{"compound": "monoclinic Na6CdGe2", "space_group": "C2/m, monoclinic", "system": "(010) facet, 10.4 Å thick", "method": "r2SCAN meta-GGA", "work function [eV]": 3.15}
{"compound": "tetragonal MgZrNi2Bi2", "space_group": "I-42d, tetragonal", "system": "(110) facet, 6.6 Å thick", "method": "r²SCAN+rVV10", "work function [eV]": 4.03}
{"compound": "tetragonal PrRh2Si2", "space_group": "I4/mmm, tetragonal", "system": "(100) facet, 4.0 Å thick", "method": "DFT (PBEsol)", "work function [eV]": 4.15}
{"compound": "tetragonal HfZr4C4N", "space_group": "I4/mmm, tetragonal", "system": "(110) facet, 7.0 Å thick", "method": "HSE06 hybrid DFT", "remark": "doubtful", "work function [eV]": 3.39}
{"compound": "Ca2RhZn3", "system": "(10-10) thin film, ≈9-Å-thick layer with the outermost Ca substituted by Ba, indices in the ordered crystal's lattice basis", "method": "r2SCAN meta-GGA", "work function [eV]": 1.92}
{"compound": "orthorhombic CaPdIn2", "space_group": "Cmcm, orthorhombic", "system": "(001) facet, 11.6 Å thick", "method": "DFT (PBEsol)", "work function [eV]": 4.09}
{"compound": "L12 Fe3Pt", "space_group": "Pm-3m", "system": "(311) surface, 4.4 Å film", "method": "r2SCAN meta-GGA", "work function [eV]": 4.54}
{"compound": "tetragonal NpPd2Ge2", "space_group": "I4/mmm, tetragonal", "system": "(100) facet, 4.1 Å thick", "method": "PBEsol+SOC", "work function [eV]": 4.34}
{"compound": "cubic ZrRuFeSn", "space_group": "F-43m, cubic", "system": "(110) facet, 11.1 Å thick", "method": "vdW-DF-cx", "work function [eV]": 4.31}
{"compound": "tetragonal LaZnSi", "space_group": "I4_1md, tetragonal", "system": "(110) facet, 7.5 Å thick", "method": "optB86b-vdW", "work function [eV]": 3.55}
{"compound": "Mo2SSe2Te", "system": "Br on the S site (Br_S) in a sheet, x_Br = 16.7%", "method": "r2SCAN meta-GGA", "remark": "doubtful: the cells may be in different spin or electronic states, so their differences needn't come from the stated change", "work function [eV]": 3.69}
{"compound": "Po", "space_group": "Pm-3m", "system": "(311) surface, 7.0 Å film", "method": "r²SCAN+D3(BJ)", "work function [eV]": 4.76}
{"compound": "ScAlGe", "system": "(100) thin film, ≈8-Å-thick layer with the outermost Al substituted by Ga, indices in the ordered crystal's lattice basis", "method": "DFT (PBEsol)", "work function [eV]": 3.25}
{"compound": "monoclinic Ta2WS5Se", "space_group": "Cm, monoclinic", "system": "nanosheet, 2L", "method": "DFT-LDA", "remark": "doubtful", "work function [eV]": 6.15}
{"compound": "Ta2MoN3", "space_group": "P-6m2", "system": "(11-20) surface, 8.7 Å film", "method": "r2SCAN meta-GGA", "work function [eV]": 4.55}
{"compound": "monoclinic La2PtSi2", "space_group": "C2/m, monoclinic", "system": "(010) facet, 4.3 Å thick", "method": "HSE06 hybrid DFT", "work function [eV]": 2.42}